DFT results

Calculations on Fr$_{2}$RbSb (P6$_{3}$/mmc) with PET-MAD-S 1.6 (machine-learned potential) yield an arithmetic mean of the Voigt and Reuss shear moduli of 5.14 GPa, a modulus of elasticity (Hill average) of 13.57 GPa, an elastic stiffness constant C$_{11}$ of 18.38 GPa, an elastic stiffness constant C$_{12}$ of 10.07 GPa, an elastic stiffness constant C$_{13}$ of 7.07 GPa and an elastic stiffness constant C$_{33}$ of 29.50 GPa.

Calculations on MgCd2ZnO4 (C2/m) with MACE-MPA-0 (machine-learned potential) yield an arithmetic mean of the Voigt and Reuss shear moduli of 54.72 GPa, a modulus of elasticity (Hill average) of 145.0 GPa, a polycrystalline Poisson's ratio ν (Hill average) of 0.325, a speed of sound (longitudinal, polycrystalline) of 5.608 km s⁻¹, a transverse wave speed c$_{T}$ in a polycrystalline solid of 2.856 km s⁻¹ and a Debye temperature from elastic wave velocities of 419.6 K.

Calculations on MgZn$_{4}$Se$_{4}$Te (Imm2) with PET-OMat-S (machine-learned potential) yield an arithmetic mean of the Voigt and Reuss shear moduli of 23.07 GPa, a modulus of elasticity (Hill average) of 59.98 GPa, a polycrystalline Poisson's ratio ν (Hill average) of 0.300, a speed of sound (longitudinal, polycrystalline) of 4.118 km s⁻¹, a transverse wave speed c$_{T}$ in a polycrystalline solid of 2.201 km s⁻¹ and a Debye temperature from elastic wave velocities of 248.9 K.

With DFT-HSE06, we obtain for BaRa$_{3}$Te$_{4}$ (Pm$\bar{3}$m) an arithmetic mean of the Voigt and Reuss shear moduli of 16.37 GPa, a modulus of elasticity (Hill average) of 41.29 GPa, a ΔH$_{mix}$ relative to RaTe (Fm$\bar{3}$m) and BaTe (Fm$\bar{3}$m) of 4.714 meV/atom, a polycrystalline Poisson's ratio ν (Hill average) of 0.261, a speed of sound (longitudinal, polycrystalline) of 2.926 km s⁻¹ and a transverse wave speed c$_{T}$ in a polycrystalline solid of 1.664 km s⁻¹.

Calculations on triclinic CdRbSbBr3Cl3 (P1, No. 1) with DFT-r2SCAN yield an arithmetic mean of the Voigt and Reuss shear moduli of 4.71 GPa, a modulus of elasticity (Hill average) of 12.61 GPa, a ΔH$_{mix}$ relative to RbCdSbCl$_{6}$ (P312) and RbCdSbBr$_{6}$ (P312) of -1.022 meV/atom, a polycrystalline Poisson's ratio ν (Hill average) of 0.338, a speed of sound (longitudinal, polycrystalline) of 2.344 km s⁻¹ and a transverse wave speed c$_{T}$ in a polycrystalline solid of 1.161 km s⁻¹.

Calculations on Sc$_{8}$SnGe$_{3}$N$_{2}$ (Amm2) with PET-MAD-S 1.6 (machine-learned potential) yield an arithmetic mean of the Voigt and Reuss shear moduli of 61.12 GPa, a modulus of elasticity (Hill average) of 151.2 GPa, a frequency of the highest optical mode at Γ in the computed cell of 586.1 1/cm, a ΔH$_{mix}$ relative to Sc$_{4}$Sn$_{2}$N (I4/mmm) and Sc$_{4}$Ge$_{2}$N (I4/mmm) of 12.33 meV/atom, a polycrystalline Poisson's ratio ν (Hill average) of 0.237 and a speed of sound (longitudinal, polycrystalline) of 6.213 km s⁻¹.

Calculations on MoWRu$_{6}$Ge$_{8}$ (R3) with MACE-MPA-0 (machine-learned potential) yield an arithmetic mean of the Voigt and Reuss shear moduli of 84.47 GPa, a modulus of elasticity (Hill average) of 218.1 GPa, an elastic stiffness constant C$_{11}$ of 280.7 GPa, an elastic stiffness constant C$_{12}$ of 111.9 GPa, an elastic stiffness constant C$_{13}$ of 105.1 GPa and an elastic stiffness constant C$_{33}$ of 369.4 GPa.

With DFT-r2SCAN, we obtain for KLiTe (P4/nmm) an arithmetic mean of the Voigt and Reuss shear moduli of 12.81 GPa, a modulus of elasticity (Hill average) of 31.94 GPa, an elastic stiffness constant C$_{11}$ of 42.50 GPa, an elastic stiffness constant C$_{12}$ of 8.25 GPa, an elastic stiffness constant C$_{13}$ of 14.03 GPa and an elastic stiffness constant C$_{33}$ of 31.97 GPa.